DFT results

Cl2NbO2Tl (space group Amm2) was studied in hybrid DFT (HSE06), where its calculated least direct gap equals 3.48 eV.
Within hybrid DFT (HSE06), Sb2Se2Te (space group Pnma) is found to have a calculated least direct gap of 1.44 eV.
NaS4SnY (space group P2/c) was studied in HSEsol, where its calculated least direct gap equals 2.68 eV, its calculated band gap with spin-orbit coupling equals 2.53 eV, its density equals 3.47 g/cm³ and its energy above competing phases equals 42 meV/atom.
Within hybrid DFT (HSE06), Cu3GaHgSiTe8Zn2 (space group P222) is found to have a calculated least direct gap of 1.15 eV, a density of 6.01 g/cm³ and an energy above competing phases of 10 meV/atom.